DFT results

BaAu3Ge [I4mm], (112) surface
functional: r2SCAN
remark: on the Ge side of (112), O next to Ba, H to Ge
DFT-r2SCAN reaction barrier for H$_2$O dissociation from the adsorbed molecular precursor: 1.05 eV
activation barrier E$_a$ for dissociative adsorption of H$_2$O(g) calculated with the r2SCAN functional: 0.31 eV
r2SCAN transition-state energy for H$_2$O dissociation: 0.311 eV

(011) TaTiSi surface [#70]
functional: r2SCAN
remark: on (011), O next to Ti, H to Ta and Ti
DFT-r2SCAN reaction barrier for H$_2$O dissociation from the adsorbed molecular precursor: 0.28 eV
adsorption energy ΔE$_{ads}$ of H$_2$O dissociated into neighboring fragments, calculated with r2SCAN: -2.47 eV
r2SCAN transition-state energy for H$_2$O dissociation: -0.79 eV

(211) A15 niobium-germanium surface
functional: r2SCAN
remark: on (211), next to Nb
DFT-r2SCAN reaction barrier for H$_2$O dissociation from the adsorbed molecular precursor: 0.36 eV
adsorption energy ΔE$_{ads}$ of H$_2$O dissociated into neighboring fragments, calculated with r2SCAN: -2.86 eV
r2SCAN transition-state energy for H$_2$O dissociation: -0.64 eV

(010) Sn$_3$Zn$_2$Ca$_3$ surface [#63]
functional: r2SCAN
remark: on (010), nearest to Ca and Sn
DFT-r2SCAN reaction barrier for H$_2$O dissociation from the adsorbed molecular precursor: 0.52 eV
adsorption energy ΔE$_{ads}$ of H$_2$O dissociated into neighboring fragments, calculated with r2SCAN: -1.15 eV
r2SCAN transition-state energy for H$_2$O dissociation: -0.357 eV

(10$\bar{1}$2) TaHf$_2$C$_3$ surface [#164]
functional: r2SCAN
remark: on (10−12), O next to Hf, H to C and Hf
DFT-r2SCAN reaction barrier for H$_2$O dissociation from the adsorbed molecular precursor: 0.30 eV
r2SCAN transition-state energy for H$_2$O dissociation: -0.446 eV

(001) RhTa$_5$ surface [#65]
functional: r2SCAN
remark: on the Ta7Rh4 side of (001), next to Ta
DFT-r2SCAN reaction barrier for H$_2$O dissociation from the adsorbed molecular precursor: 0.22 eV
r2SCAN transition-state energy for H$_2$O dissociation: -0.879 eV
adsorption energy ΔE$_{ads}$ of H$_2$O dissociated into neighboring fragments, calculated with r2SCAN: -3.14 eV

TaNb8 [I4/mmm], (110) surface
functional: r2SCAN
remark: on (110), next to Nb
DFT-r2SCAN reaction barrier for H$_2$O dissociation from the adsorbed molecular precursor: 0.16 eV
adsorption energy ΔE$_{ads}$ of H$_2$O dissociated into neighboring fragments, calculated with r2SCAN: -3.14 eV
r2SCAN transition-state energy for H$_2$O dissociation: -0.508 eV

(10$\bar{1}$1) ordered Hf$_{0.5}$Zr$_{0.5}$ surface [#187]
functional: r2SCAN
remark: on the Hf side of (10−11), O nearest to Hf and Zr, H to Zr
DFT-r2SCAN reaction barrier for H$_2$O dissociation from the adsorbed molecular precursor: 0.15 eV
r2SCAN transition-state energy for H$_2$O dissociation: -0.837 eV

(103) TiHf$_2$N surface [#71]
functional: r2SCAN
remark: on (103), nearest to Hf
DFT-r2SCAN reaction barrier for H$_2$O dissociation from the adsorbed molecular precursor: 0.12 eV
r2SCAN transition-state energy for H$_2$O dissociation: -0.687 eV

B19 TiPd [Pmma], (001) surface
functional: r2SCAN
remark: on (001), O next to Ti, H to Pd
DFT-r2SCAN reaction barrier for H$_2$O dissociation from the adsorbed molecular precursor: 0.30 eV
r2SCAN transition-state energy for H$_2$O dissociation: -0.352 eV

(100) Cu$_4$TmLi surface [#216]
functional: r2SCAN
remark: on (100), O next to Li and Tm, H to Cu and Tm
DFT-r2SCAN reaction barrier for H$_2$O dissociation from the adsorbed molecular precursor: 0.16 eV
adsorption energy ΔE$_{ads}$ of H$_2$O dissociated into neighboring fragments, calculated with r2SCAN: -2.45 eV
r2SCAN transition-state energy for H$_2$O dissociation: -0.864 eV

Nb5C2 [C2/c], (001) surface
functional: r2SCAN
remark: on (001), O next to Nb, H to C and Nb
DFT-r2SCAN reaction barrier for H$_2$O dissociation from the adsorbed molecular precursor: 0.08 eV
r2SCAN transition-state energy for H$_2$O dissociation: -0.95 eV

(112) Co$_2$NbB$_4$ surface [#71]
functional: r2SCAN
remark: on (112), O next to Nb, H to B and Nb
DFT-r2SCAN reaction barrier for H$_2$O dissociation from the adsorbed molecular precursor: 0.82 eV
adsorption energy ΔE$_{ads}$ of H$_2$O dissociated into neighboring fragments, calculated with r2SCAN: -0.91 eV
r2SCAN transition-state energy for H$_2$O dissociation: -0.072 eV

(112) In$_5$CoGd surface [#123]
functional: r2SCAN
remark: on (112), O next to Gd, H to Gd and In
DFT-r2SCAN reaction barrier for H$_2$O dissociation from the adsorbed molecular precursor: 0.89 eV
activation barrier E$_a$ for dissociative adsorption of H$_2$O(g) calculated with the r2SCAN functional: 0.08 eV
adsorption energy ΔE$_{ads}$ of H$_2$O dissociated into neighboring fragments, calculated with r2SCAN: -0.93 eV
r2SCAN transition-state energy for H$_2$O dissociation: 0.082 eV

(121) Ag$_2$Cu$_3$ surface [#83]
functional: r2SCAN
remark: on (121), O next to Cu, H to Ag and Cu
DFT-r2SCAN reaction barrier for H$_2$O dissociation from the adsorbed molecular precursor: 1.12 eV
activation barrier E$_a$ for dissociative adsorption of H$_2$O(g) calculated with the r2SCAN functional: 0.80 eV
r2SCAN transition-state energy for H$_2$O dissociation: 0.801 eV

(100) Zr$_3$MgN$_4$ surface [#139]
functional: r2SCAN
remark: on (100), O next to Zr, H to N and Zr
DFT-r2SCAN reaction barrier for H$_2$O dissociation from the adsorbed molecular precursor: 0.12 eV
r2SCAN transition-state energy for H$_2$O dissociation: -0.528 eV

(121) Rh$_4$Hf$_3$Si$_4$ surface [#71]
functional: r2SCAN
remark: on (121), O next to Hf, H to Hf and Rh
DFT-r2SCAN reaction barrier for H$_2$O dissociation from the adsorbed molecular precursor: 0.30 eV
r2SCAN transition-state energy for H$_2$O dissociation: -0.81 eV
adsorption energy ΔE$_{ads}$ of H$_2$O dissociated into neighboring fragments, calculated with r2SCAN: -2.16 eV

Mn5Ga [Cmmm], (010) surface
functional: r2SCAN
remark: on the Mn side of (010), nearest to Mn
DFT-r2SCAN reaction barrier for H$_2$O dissociation from the adsorbed molecular precursor: 0.30 eV
r2SCAN transition-state energy for H$_2$O dissociation: -0.247 eV

Ti4C3N [R-3m], (01-18) surface
functional: r2SCAN
remark: on (01−18), O next to Ti, H to C and Ti
DFT-r2SCAN reaction barrier for H$_2$O dissociation from the adsorbed molecular precursor: 0.45 eV
r2SCAN transition-state energy for H$_2$O dissociation: -0.206 eV

(001) Co$_3$Ge$_2$Si surface [#1]
functional: r2SCAN
remark: on the second side of (001), next to Co
DFT-r2SCAN reaction barrier for H$_2$O dissociation from the adsorbed molecular precursor: 1.31 eV
activation barrier E$_a$ for dissociative adsorption of H$_2$O(g) calculated with the r2SCAN functional: 0.67 eV
r2SCAN transition-state energy for H$_2$O dissociation: 0.668 eV

(131) In$_2$Lu surface [#65]
functional: r2SCAN
remark: on (131), O next to Lu, H to In and Lu
DFT-r2SCAN reaction barrier for H$_2$O dissociation from the adsorbed molecular precursor: 0.49 eV
r2SCAN transition-state energy for H$_2$O dissociation: -0.429 eV

(011) WVAsP surface [#31]
functional: r2SCAN
remark: on the P side of (011), O next to V, H to P and V
DFT-r2SCAN reaction barrier for H$_2$O dissociation from the adsorbed molecular precursor: 0.34 eV
r2SCAN transition-state energy for H$_2$O dissociation: -0.675 eV

(10$\bar{1}$) La$_4$GeAsTe$_2$ surface [#10]
functional: r2SCAN
remark: on the La2GeTe side of (10−1), O next to La, H to Ge and La
DFT-r2SCAN reaction barrier for H$_2$O dissociation from the adsorbed molecular precursor: 0.49 eV
adsorption energy ΔE$_{ads}$ of H$_2$O dissociated into neighboring fragments, calculated with r2SCAN: -1.20 eV
r2SCAN transition-state energy for H$_2$O dissociation: -0.334 eV

(101) SnCoSc surface [#62]
functional: r2SCAN
remark: on (101), O next to Sc, H to Co and Sc
DFT-r2SCAN reaction barrier for H$_2$O dissociation from the adsorbed molecular precursor: 0.33 eV
r2SCAN transition-state energy for H$_2$O dissociation: -0.645 eV

B2 MnZn [Pm-3m], (110) surface
functional: r2SCAN
remark: on (110), O next to Mn, H to Mn and Zn
DFT-r2SCAN reaction barrier for H$_2$O dissociation from the adsorbed molecular precursor: 0.99 eV
activation barrier E$_a$ for dissociative adsorption of H$_2$O(g) calculated with the r2SCAN functional: 0.48 eV
r2SCAN transition-state energy for H$_2$O dissociation: 0.481 eV

(100) IrTiGe surface [#62]
functional: r2SCAN
remark: on (100), O next to Ti, H to Ir and Ti
DFT-r2SCAN reaction barrier for H$_2$O dissociation from the adsorbed molecular precursor: 0.49 eV
adsorption energy ΔE$_{ads}$ of H$_2$O dissociated into neighboring fragments, calculated with r2SCAN: -1.67 eV
r2SCAN transition-state energy for H$_2$O dissociation: -0.598 eV

(10$\bar{1}$0) Ti$_2$P surface [#189]
functional: r2SCAN
remark: on (10−10), nearest to Ti
DFT-r2SCAN reaction barrier for H$_2$O dissociation from the adsorbed molecular precursor: 0.10 eV
r2SCAN transition-state energy for H$_2$O dissociation: -0.862 eV

(001) Mn$_{13}$Ge$_2$ surface [#2]
functional: r2SCAN
remark: on (001), next to Mn
DFT-r2SCAN reaction barrier for H$_2$O dissociation from the adsorbed molecular precursor: 0.45 eV
adsorption energy ΔE$_{ads}$ of H$_2$O dissociated into neighboring fragments, calculated with r2SCAN: -2.01 eV
r2SCAN transition-state energy for H$_2$O dissociation: -0.274 eV

Hf2Cu2Ga3 [Cmcm], (112) surface
functional: r2SCAN
remark: on (112), O next to Hf, H to Ga and Hf
DFT-r2SCAN reaction barrier for H$_2$O dissociation from the adsorbed molecular precursor: 0.57 eV
adsorption energy ΔE$_{ads}$ of H$_2$O dissociated into neighboring fragments, calculated with r2SCAN: -2.14 eV
r2SCAN transition-state energy for H$_2$O dissociation: -0.548 eV

La2Ir3Al5 [Ibam], (010) surface
functional: r2SCAN
remark: on (010), O next to Al and La, H to Al, Ir and La
DFT-r2SCAN reaction barrier for H$_2$O dissociation from the adsorbed molecular precursor: 0.36 eV
r2SCAN transition-state energy for H$_2$O dissociation: -0.386 eV

(111) NiGdC$_2$ surface [#38]
functional: r2SCAN
remark: on the GdNi side of (111), O next to Gd, H to C and Gd
DFT-r2SCAN reaction barrier for H$_2$O dissociation from the adsorbed molecular precursor: 0.39 eV
r2SCAN transition-state energy for H$_2$O dissociation: -0.46 eV

HfNbNi6 [Pmm2], (010) surface
functional: r2SCAN
remark: on the HfNi3 side of (010), O next to Hf, H to Hf and Ni
DFT-r2SCAN reaction barrier for H$_2$O dissociation from the adsorbed molecular precursor: 0.40 eV
r2SCAN transition-state energy for H$_2$O dissociation: -0.633 eV